DFT results

Task: estimate the r²SCAN+rVV10 result for HgAgHf6(321) surface (Pm-3).
Answer: E_surf 2.24 J m⁻²

Task: estimate the r²SCAN+rVV10 result for ZnLiI3 (P1).
Answer: net spin moment 0.00 Bohr magnetons per atom

Q: What does DFT-r2SCAN give for lithium perrhenate (Cmcm)?
A: The compression modulus is 29 GPa.

Task: estimate the DFT-r2SCAN result for BeNi4Ta (I4/mmm).
Answer: crystal density 10.77 g/cm³, E_compound − E_competing phases 14 meV atom⁻¹, E_coh per atom 5.43 eV atom⁻¹ and total density of states (TDOS) at EF 0.25 per eV per atom